[r2SCAN meta-GGA] amorphous InGaZnO4 (a-InGaZnO4), In atom (bonded to 6 O; 3.90 Å from the defect) at an O vacancy holding two H (charge 0; as two H on metals; the missing O was bonded to 1 Ga and 3 Zn; nearest metals Zn at 1.7 Å, Zn at 1.9 Å, Zn at 2.5 Å, Ga at 3.1 Å and In at 3.4 Å) (remark: such values missed their lab check, which had only other elements; a learned potential made the glass): C_Q(¹¹⁵In) = 143 MHz, EFG tensor asymmetry = 0.74